Calculated properties

- an isolated pair of neutral Zn and Lu atoms, lowest electronic state found, head-on collision, by centre-of-mass energy: scalar-relativistic LDA (remark: not checked against measurements) distance of closest approach (at 1000 eV) 0.649 Å, distance of closest approach (at 3000 eV) 0.474 Å
- fluorine incorporated in place of oxygen in an amorphous oxide of In, Ga and Zn in the atomic ratio 3:2:1, O site with Ga–O = 1.84 Å and In–O = 2.08, 2.11 Å before defect formation, EF = E_CBM, chemical potentials from ½F2 and ½O2: DFT (r2SCAN) (remark: a learned potential made the glass; not checked against measurements; one site in one model; in a larger cell the conduction band may take its electrons; includes a lasting rearrangement of the glass) formation energy (charge -1) 1.03 eV
- thermal ALD of NiAl on Al/Ni-terminated NiAl(110) using Ni(CO)4 and then Al(CH3)3, doses: 10 Pa for 2 s then 100 Pa for 10 s, with 5 s purges: a mean-field microkinetic model on RPBE//rev-vdW-DF2 (worse than guessing on published processes) (remark: this model missed its lab check; growth from the precursor alone may be false; the model has no sink for the precursor's carbon, so any that stays limits growth; saturation is unsure, as dense layers rebuild the surface; no growth of NiAl, with solid C favoured; that may be false, as this functional puts deposition too far uphill; not yet steady) net Al growth per cycle (300 °C) 0.022 atoms/nm², net Ni growth per cycle (300 °C) 0.00 atoms/nm²
- elemental silicon (Si), germanium-vacancy complex, charge +1, spin 1/2, about Cs symmetry, nucleus: Si with 4 Si at 2.35 to 2.36 Å, 3.84 Å from the atom with the most spin: DD-PBE0 on HSE06 geometries (remark: sensitive to the k-mesh) net spin on the atom (in its Voronoi cell) 0.037 electrons
- amorphous InGaZnO4 of low density (5.24 g/cm³), In atom (neighbours O at 2.02, 2.06, 2.06 and 2.09 Å; nearest metal Ga at 3.29 Å; 2.39 Å from the defect) at an O vacancy (charge +2; the missing O was bonded to 1 In, 1 Ga and 1 Zn; nearest metals Ga at 2.1 Å, In at 2.4 Å, Zn at 2.4 Å, Zn at 2.8 Å and In at 3.2 Å): DFT (r2SCAN) (remark: not checked against measurements; a learned potential made the glass; without the cell's charged background, about 0.2 eV higher per unit of positive charge; with the core hole its sign may differ) initial-state In 1s binding-energy shift (relative to its element's mean in the defect-free film) 0.32 eV, initial-state In 1s binding-energy shift (relative to the same atom without the defect) 0.83 eV
- rock salt GaN with Hf on 12.5% of the cation sites and compensating vacancies on 4.17% of the cation sites, stress-free, one quasi-random Ga40Hf6N48 cell: r2SCAN+rVV10 effective coordination number of Hf 5.8, mean bond length of Hf 2.169 Å, effective coordination number of Ga 5.7, mean bond length of Ga 2.103 Å, effective coordination number of N 5.5, mean bond length of N 2.113 Å
- intermediate of the gas-phase ligand exchange WH2Cp2 + AlCl3 → WH2CpCl + AlCpCl2, on the singlet surface, new bonds made with the old ones still present: ωB97X-D3(BJ) W-C distance (bond that the reaction breaks) 2.25 Å, W-C Mayer bond order (bond that the reaction breaks) 2.48, Al-Cl distance (bond that the reaction breaks) 2.26 Å, Al-Cl Mayer bond order (bond that the reaction breaks) 0.66, W-Cl distance (bond that the reaction forms) 2.54 Å, W-Cl Mayer bond order (bond that the reaction forms) 0.54
- gas-phase dissociative electron attachment e⁻ + Hf(NMe2)3(OH) → Hf(NMe2)2(OH) + NMe2⁻: B2GP-PLYP-D3(BJ)//ωB97X-D3(BJ) (remark: not checked against measurements) thermochemical threshold energy at 0 K 3.71 eV
- the reaction MoO2(NH2)Cl* → MoO2(NH2)* + Cl* on Mo/N-terminated β-Mo2N(001): RPBE//rev-vdW-DF2 (remark: this method puts whole depositions too far uphill) reaction energy (each species adsorbed separately) 0.44 eV
- otherwise clean In0.5Ga0.5P(110), reaction H* + H* → H2(g) (recombinative desorption) at two bonded surface atoms (Ga-H and P-H), 1.36 nm² cell: transition-state theory on r2SCAN+rVV10 (remark: this method missed its lab check on barriers; a higher saddle may lie on the way; one random arrangement of the alloy) log10 of the rate constant of crossing the barrier in s⁻¹ (400 °C) 1.7, log10 of the rate constant of crossing the barrier in s⁻¹ (550 °C) 3.8, log10 of the rate constant of crossing the barrier in s⁻¹ (700 °C) 5.3
- the hcp Ru(0001) / W-terminated W5Si3-type W5Si3(110) junction, listed from the bottom up, matched at 16:3 surface cells, strained by up to 0.9%, each crystal's close-packed rows turned from the last one's by 9°: DFT (r2SCAN) (remark: an idealized interface; a lower structure may exist) interlayer spacing (between the lower Ru and the upper W5Si3) 0.16 Å, shortest Ru-Si distance (between the lower Ru and the upper W5Si3) 2.30 Å, shortest Ru-W distance (between the lower Ru and the upper W5Si3) 2.59 Å
- rutile TiO2, (100) film strained 50% of the way to the lattice of RhO2, space group Pnn2: HSE06 on r2SCAN+rVV10 geometries (remark: not checked against measurements) calculated band gap 3.4 eV
- electron-induced loss of a singly charged fluorine cation from gas-phase SF3 leaving neutral SF2 and 2 free electrons: CCSD(T)//ωB97X-D3(BJ) (remark: not checked against measurements) thermochemical threshold energy at 0 K 19.66 eV
- clean monoclinic ZrO2(-111) substrate after Si2Cl6 adsorption, undissociated, 0.75 molecules/nm²: rev-vdW-DF2//r2SCAN+rVV10 (remark: not checked against measurements; at best metastable, as a reacted form is lower in r2SCAN+rVV10) adsorption energy (negative if bound) -1.68 eV
- OH-terminated α-cristobalite SiO2(101) with 4.9 single Si-OH groups per nm², band of the skeletal bend at Si bonded to C and three O (mixed with the skeletal bend at C bonded to two C and Si; skeletal bend at CH bonded to two C; one mode per cell) at the reacting site after the step O-H* + SiPh(OMe)3 → O-SiPh(OMe)2* + MeOH, 1.6 nm² surface cell: r2SCAN+rVV10 (remark: not checked against measurements; the product may have lower forms) infrared intensity (per cell, field normal to the surface) 0.1 km/mol
- CH2NH* → CH2* + NH* on the N-terminated ε-TaN(10-11) surface: rev-vdW-DF2 (remark: this method missed its lab check) activation barrier from the adsorbed reactant 1.38 eV, energy of the transition state relative to the gas-phase reactant -1.95 eV
- the aqueous cleavage of the Si-O bond of Si(OH)2(O⁻)-OSiH3 (a cluster model of SiO2 in an alkali) by OH⁻, 3 further explicit waters, etchant at 1 mol/L, associative path: ωB97M-V/SMD//B3LYP-D4 (remark: this method missed its lab check; continuum solvation is poor at so high a charge) electronic energy of the reactant complex relative to the separated reactants -71.4 kJ/mol, electronic energy of the first transition state relative to the separated reactants (Si-O forms) -16.6 kJ/mol, electronic energy of the intermediate relative to the separated reactants (adduct) -36.6 kJ/mol, electronic energy of the second transition state relative to the separated reactants (Si-O breaks) -27.4 kJ/mol, electronic energy of the product complex relative to the separated reactants -84.6 kJ/mol
- gas-phase reaction WOI4 → WOI3 + I: PBE0-D3(BJ) bond dissociation enthalpy at 298 K 123.7 kJ/mol, reaction entropy at 298 K and 1 bar 156 J/(mol K)
- bare W(110), reaction [C7H5O]* + Hf(NMe2)4 → NMe2* + [C7H5O]Hf(NMe2)3* (Hf(NMe2)4 = tetrakis(dimethylamido)hafnium) at a full inhibitor layer of benzaldehyde (bound by benzaldehyde → C7H5O* + ½ H2; 2.0 per nm²), 1.48 nm² cell, gas at 10 Pa: transition-state theory on r2SCAN+rVV10 (remark: not checked against measurements; an unconfirmed saddle; the product can fall back, so it assumes a further step that takes 1 s; with estimated vibrations) log10 of the net rate per site in s⁻¹, ignoring competing reactions (150 °C) -5.1, log10 of the net rate per site in s⁻¹, ignoring competing reactions (250 °C) -7.7, log10 of the net rate per site in s⁻¹, ignoring competing reactions (350 °C) -9.6
- Y-substituted AlN in the layered hexagonal phase, kept flat, with Y at 33.3% cation-site occupancy, σ = 0, single SQS configuration, Al32Y16N48: HSE06 on r2SCAN+rVV10 geometries (remark: not checked against measurements) energy relative to the wurtzite phase 199.8 meV per formula unit
- isolated system of one neutral aluminum atom and one neutral phosphorus atom, different orbitals for different spins, lowest state found: scalar-relativistic r2SCAN net number of unpaired spins (0.6 Å apart) 0.00, net number of unpaired spins (0.7 Å apart) 0.00, net number of unpaired spins (0.8 Å apart) 0.00, net number of unpaired spins (0.9 Å apart) 0.00, net number of unpaired spins (1 Å apart) 0.00, net number of unpaired spins (1.1 Å apart) 0.00
- gaseous CuCp(PMe3), name: (cyclopentadienyl)(trimethylphosphine)copper: ωB97X-D3(BJ) Cu-C distance (center to ligand) 2.223 Å, Cu-P distance 2.136 Å, Cp-Cu-P angle 180 degrees
- P21/c monoclinic phase of HfO2 with Y dopants on 6.25% of cation sites and Nb co-dopants on 6.25%, σ = 0, single SQS configuration, Hf28Y2Nb2O64: r2SCAN+rVV10 effective coordination number of Y 6.7, mean bond length of Y 2.246 Å, effective coordination number of Hf 6.7, mean bond length of Hf 2.127 Å, effective coordination number of Nb 6.5, mean bond length of Nb 2.043 Å
- asymmetric 50.1° grain boundary (2 -3 0)/(-2 8 -7) (Σ39) in fcc Al: DFT (r2SCAN) (remark: a lower structure may exist) radius of the largest interstitial hole, to the nearest nucleus 2.24 Å